{"compound": "ordered Mg₀.₇₅Cd₀.₂₅Te", "space_group": "P4̄3m, cubic", "system": "F-on-Te substitution (FTe), ordered alloy", "method": "r²SCAN+rVV10", "fluorine Bader net charge at a total defect charge of +1 [e]": -0.94, "fluorine Bader net charge at a total defect charge of -1 [e]": -0.98}